According to r2SCAN, the (001) surface of Ba2Pt2SiP [P21] has a surface energy of 0.8 J/m2.

At the HSE (33% exact exchange) defect energies in mass action level, zinc-doped GaP with a dopant concentration of 10^19.3 cm⁻³, annealed at 550 °C after growth at 950 °C, an anion share of 0.5 and a hydrogen partial pressure of 10^−1 bar shows a log10 of the holes per cm³ of 19.24.

At the r2SCAN level, the (001) face of AcPdSi₃ [I4mm] shows a surface energy of 1.4 J/m2.

According to r2SCAN, LaIrIn [P6̄2m] has a volume of 23 Å³/atom.

According to r2SCAN, BiGaO3 [Pcca] has a density of 7.80 g/cm³, an energy above competing phases of 16 meV/atom and a cohesive energy of 4.41 eV/atom.

At the r2SCAN-D4 level, the SiCl₄ structure shows a lattice energy of 44.3 kJ/mol and a density of 1.99 g/cm³.

At the r2SCAN level, KBa₂NbO₅ [I4/mcm] shows a volume of 19 Å³/atom.

According to r2SCAN, Ti₄Cd₅N₃ [R3̄m] has a theoretical band gap of 0.0 eV.

At the r2SCAN+U level, K3MnO4 [I-42m] shows a largest atomic moment of 1.57 μB, a magnetisation of 0.00 T and a lead of parallel spins over the best other order of -1 meV per magnetic atom.

According to r2SCAN, LaThPbAs [P4/nmm] has a theoretical band gap of 0.0 eV.

At the r2SCAN level, W₅SiB₂ [I4/mcm] shows a magnetic moment of 0.0 μB/atom.

At the LDA level, TiNb₄Sb₄ [I4/m] shows a density of 8.29 g/cm³ and a states at Fermi level of 0.50 per eV per atom.